| Formula | Symmetry | Method | Hole mass (harmonic mean over directions) [m_e] | Shear modulus (Hill average) [GPa] | Young's modulus (Hill average) [GPa] | Highest zone-centre vibration of the computed cell [cm⁻¹] | Poisson's ratio (Hill average) | Longitudinal speed of sound in a polycrystal [km/s] |
|---|---|---|---|---|---|---|---|---|
| triclinic ordered MgZr<sub>0.25</sub>Ti<sub>0.75</sub>O<sub>3</sub> | #2 | PBEsol | 0.759 | 102.7 | 260.5 | 771.6 | 0.268 | 8.707 |